First-principles data

At the DFT-HSE06 level, Mg2Cr3O8 (space group P63mc) (remark: the magnetic order is undecided) shows a maximum local magnetic moment of 1.74 Bohr magnetons, a μ_0M_s of 0.52 T and a FM stabilisation energy against the most favourable competing order of 0.0 meV per magnetic atom.

According to DFT-r2SCAN, Y3MnO7 (space group Amm2) has a mass per unit volume of 5.33 g/cc, a signed distance to the hull of all other phases (positive above) of 66 meV per atom and a cohesive energy of 6.39 eV/atom.

According to DFT-r2SCAN, Sc6Ga2O (space group Fm-3m) has a heat of formation of -1.04 eV/atom.

According to DFT-r2SCAN, the (11-1) SrW2O6 surface (space group C2/m) has a surface energy per unit area of 0.61 J m⁻².